When the gas-phase ligand exchange Ir(Me-amd)(CO)2 + SiH2Cl2 → IrCl(CO)2 + SiH2ClN(C(CH3)(NCH3))(CH3) (Me-amd: N,N'-dimethylacetamidinate) is calculated with ωB97X-D3(BJ), the Ir–Cl internuclear separation for the new bond in the first-listed product is 2.23 Å, the Mayer bond order of the first product's new iridium–chlorine bond is 0.98, the Hirshfeld partial charge on the Ir atom of the first product is 0.11 e, the interatomic distance R(Si-N) of the newly created bond in the second product is 1.79 Å, the Mayer bond order (MBO) of the newly formed Si–N bond in the second product is 1.37 and the Hirshfeld partial charge q(Si) in the second product is 0.33 e.